{"formula": "clean Cu(111) vs. amorphous Al2O3 with 7.2 OH/nm²", "case": "initial uptake of trichloro(cyclopentadienyl)hafnium with no inhibitor, under 10 Pa of precursor", "xc": "transition-state theory on r2SCAN+rVV10 (no better than guessing on published processes)", "remark": "this method missed its lab check on sticking probabilities; first steps on ideal surfaces, not a film's selectivity; one patch of a glass that a learned potential made; the limits are for a further step that takes 1 s or no time; the slab has a lower form; this approach missed its lab check on selectivity; uptake on Al2O3 may be too high", "lower bound on log10(r_uptake on Cu(111) / r_uptake on Al2O3) at 150 °C": -2.9, "lower bound on log10(r_uptake on Cu(111) / r_uptake on Al2O3) at 250 °C": -5.7, "lower bound on log10(r_uptake on Cu(111) / r_uptake on Al2O3) at 350 °C": -7.6, "upper bound for the uptake rate on Cu(111) relative to that on Al2O3, as log10, at 150 °C": 0.0, "upper bound for the uptake rate on Cu(111) relative to that on Al2O3, as log10, at 250 °C": 0.0, "upper bound for the uptake rate on Cu(111) relative to that on Al2O3, as log10, at 350 °C": 0.0}